DFT results

formula; method; remark; result
tetragonal ZrO2(001)/rhombohedral BaTiF6(10-10); r2SCAN+rVV10; -; "interface separation energy 1.17 J m⁻²; shortest nearest-neighbor distance across the interface 1.92 Å; interface dipole Δ 0.253 eV"
monoclinic NbAs2(20-1)/rhombohedral Ga7Te10(01-12); r2SCAN+rVV10; this method failed a lab check: work of separation; interface separation energy 0.862 J m⁻²
I4/mmm NbPd3(001) on P4/nmm PbBrF(001); r2SCAN+rVV10 with HSE06 band edges; this method failed a lab check: a barrier's change between two metals on one substrate; "Schottky barrier to the conduction band -0.0277 eV; Schottky barrier to the valence band 3.29 eV"
tetragonal LaOBr(001)/cubic ZnCr2O4(100); r2SCAN+rVV10; -; "shortest nearest-neighbor distance across the interface 2.42 Å; interface dipole Δ -0.106 eV"
Immm Sr2PdO3(001) on Fm-3m Rb2O(111); r2SCAN+rVV10 with HSE06 band edges; -; "VBO (Sr2PdO3 relative to Rb2O) -0.532 eV; CBO (Sr2PdO3 relative to Rb2O) -1.25 eV"
orthorhombic Bi2TeO6(110)/tetragonal Si3Ge(210) [diamond structure (310)]; r2SCAN+rVV10; -; "interface separation energy 3.84 J m⁻²; shortest nearest-neighbor distance across the interface 1.61 Å; interface dipole Δ 0.174 eV"
vertical PtSSe/HfSe2 heterostructure of monolayers; r2SCAN+rVV10; -; "interlayer binding energy 14.4 meV/Å^2; interlayer spacing 3.46 Å; interface dipole Δ -0.0334 eV"
P-3m1 Ta2C(0001) on P63/mmc MoTe2(0001); r2SCAN+rVV10; this method failed a lab check: work of separation; interface separation energy 1.71 J m⁻²